PdTeSe (112̄0) surface in P3m1, no. 156, 3.9 Å film; PBE; theoretical band gap: 0.41 eV
Li₂SiO₃ in Cmc2₁, no. 36, neutral vacant Li site, 48-atom cell; PBEsol+D3; net μ_spin per cell: 1 Bohr magnetons; maximum local spin moment: 0.195 Bohr magnetons
AuCo₂NiSn₄ in P2/m, no. 10; PET-OMat-S (machine-learned potential); G_VRH: 38.01 GPa; Young's modulus E in the Hill approximation: 101.6 GPa; highest Γ-point phonon frequency of the simulation cell: 241.3 cm⁻¹; mixing energy relative to AuNi₃Sn₄ and AuCo₃Sn₄ in the P2/m structure: 2.827 meV per atom; VRH Poisson's ratio: 0.337; longitudinal wave velocity of the polycrystalline aggregate: 4.044 km/s
Nb₂WMo₂ (110) surface in C2/m, no. 12, 12.7 Å film; PBEsol; average DOS within approximately ±0.2 eV of the Fermi level: 0.779 states/eV per atom
SrBaIrO4 in I4mm; SevenNet-0 (machine-learned potential); mean atomic volume: 15.1 Å^3/atom
In₄AlP₅ (100) surface in Imm2, no. 44, 4.1 Å film; PBE+D3; ionisation energy: 5.48 eV
K2O in P-3, (0001) surface, 9.1 Å film; PBE+D3(BJ); ionisation energy: 1.64 eV
MnP-type NiSi in Pnma, no. 62; r²SCAN+rVV10; heat of formation: -0.49 eV atom⁻¹; vs observed: formation enthalpy = -89.6 kJ/mol (298 K)
marcasite-type OsP₂ (010) surface, 8.8 Å film; AM05; ionisation energy: 5.08 eV
Hg2SSe in P3m1; PET-OMat-S (machine-learned potential) (remark: without LO-TO splitting); highest phonon wavenumber at q = 0 (without LO–TO splitting): 223 cm⁻¹
InPbTe₂ (110) surface in P4/mmm, no. 123, 6.3 Å film; PBEsol (remark: doubtful); average DOS within approximately ±0.2 eV of the Fermi level: 0.336 states/eV per atom
HfZrTi2O8 in Pmmm; r²SCAN (remark: doubtful: the cell and its end members may not have kept one structure); mixing energy relative to HfTiO₄ and ZrTiO₄ in the Pmmm structure: 0.487 meV per atom
Zr₂InC MAX phase in P6₃/mmc, no. 194, neutral vacant In site, 32-atom cell; r²SCAN; average DOS within approximately ±0.4 eV of the Fermi level: 0.378 states/eV per atom
NaNO₂ (100) surface in Imm2, no. 44, 7.1 Å film; PBE+D2; theoretical E_g^dir: 2.620 eV; vs observed: bulk NaNO2 (Imm2): optical gap = 3.14 eV (293 K)
CoNiB₂ in Amm2, no. 38; PBEsol; average DOS within approximately ±0.2 eV of the Fermi level: 0.513 states/eV per atom; mean carrier speed at the Fermi energy: 3.386 10⁵ m/s; G_VRH: 139.5 GPa; Young's modulus E in the Hill approximation: 362.8 GPa; VRH Poisson's ratio: 0.301; longitudinal wave velocity of the polycrystalline aggregate: 8.076 km/s
ZrO₂ (100) surface in P4₂/nmc, no. 137, 7.2 Å film; PBEsol; theoretical E_g^dir: 3.497 eV; vs observed: ZrO2 (tetragonal, P42/nmc): smallest direct gap = 5.87 eV (film, nanostructure, 5 nm layers in Al2O3 nanolaminate, Al2O3 absorption subtracted, optical transmission and reflection)
Ge2Si3C5 in P3m1, neutral C vacancy (site 2 of 5), 40-atom cell; PBE (remark: doubtful: the moment doesn't fit the electron count, so bands are partly filled on this k-mesh); net μ_spin per cell: 0.875 Bohr magnetons; maximum local spin moment: 0.131 Bohr magnetons
ZrGeSb (100) surface in P4/nmm, no. 129, 9.5 Å film; PBEsol; ⟨d_NN⟩: 2.793 Å; slab thickness between the outermost nuclei: 7.652 Å; minimum interatomic distance: 2.624 Å
ZrRuNiSi2 in I-4m2; PBE (remark: without LO-TO splitting); highest phonon wavenumber at q = 0 (without LO–TO splitting): 508 cm⁻¹
HfZr5N8 in I-4; PBEsol (remark: doubtful); orientationally averaged effective hole mass (harmonic average): 1.272 mₑ
ThCr2Si2-type BaNi₂As₂, P substitutional on As, 25% P; PW91; average DOS within approximately ±0.4 eV of the Fermi level: 0.689 states/eV per atom
Ga₄TeSe₂S in P3m1, no. 156, P substitutional on Se (site 2 of 2), 25% P; revPBE+D3; theoretical energy gap between occupied and unoccupied states: 0.000 eV
GeSe₂ (010) surface in Fdd2, no. 43, 16.1 Å film; PW91 (remark: doubtful: it includes the strain energy of another functional's geometry); γ_surf: 0.18 J/m^2
LaAu in Cmcm, no. 63, Y substitutional on La, under -0.5% of biaxial strain in the (001) plane, 25% Y; r²SCAN; average DOS within approximately ±0.4 eV of the Fermi level: 0.734 states/eV per atom
PdTe₂ (101̄0) surface in P3̄m1, no. 164, 14.2 Å film; LDA (remark: doubtful: it includes the strain energy of another functional's geometry); γ_surf: 0.76 J/m^2
KAgO in I4/mmm, Co substituting for Ag, 1 in 12; r²SCAN+rVV10; net μ_spin per cell: 2 Bohr magnetons; maximum local spin moment: 1.710 Bohr magnetons
AgGaSeTe (010) surface in Cc, no. 9, 12.9 Å film; HSE06@PBE; ionisation energy: 5.83 eV
Cs₂FCl in P4/mbm, no. 127; HSE06@PBE; theoretical band gap: 6.27 eV
hexagonal Na₃Sb in P6₃/mmc, no. 194, Sn substitutional on Sb, 1 in 6; BLYP+D3(BJ); theoretical largest energy gap near the Fermi level: 0.327 eV; theoretical energy gap between occupied and unoccupied states: 0.000 eV; vs observed: Na3Sb (hexagonal, Na3As type, P63/mmc): band gap = 1.1 eV (n-type)
La2YScO6 in Cm, (010) surface, 5.6 Å film; optB88-vdW; ionisation energy: 3.88 eV
Ga5AlN4P2 in P3m1; r²SCAN; average DOS within approximately ±0.4 eV of the Fermi level: 0.048 states/eV per atom
TaPbSe₂ (112̄0) surface in P6̄m2, no. 187, 8.5 Å film; PBEsol; γ_surf: 1.00 J/m^2